Computed values

- CsCu2VS4 in Ama2: DFT-LDA (remark: doubtful: it includes the strain energy of another functional's geometry) E_form -0.93 eV/atom